First-principles data

crystal	space group	theory	computed largest energy gap near the Fermi level [eV]	computed occupied-unoccupied gap [eV]
ZrPt4S5Se5	Cm	HSE06+D3(BJ)	0.649	0.649